Simulation summary

| Compound | Case | Theory | Remark | net rise of the H$_{2}$O over the first 17.8 fs [Å] | net rise of the H$_{2}$O over the first 37.3 fs [Å] | net rise of the H$_{2}$O over the first 59.8 fs [Å] | net rise of the H$_{2}$O over the first 85.3 fs [Å] |
|---|---|---|---|---|---|---|---|
| bare low-quartz SiO$_{2}$(0001), reconstructed with surface siloxane bridges, plus 7.0 added HF per nm² | recoil ejection of H2O from the surface, single-trajectory MD, 0.8502 eV outward-normal recoil of the intact H$_{2}$O, which has no covalent bonds to the surface and its O 0.60 Å below the highest atom, 1.44 nm² cell, 0 K | r2SCAN molecular dynamics | may be off, as the trajectory didn't conserve energy well | 0.52 | 1.03 | 1.53 | 2.01 |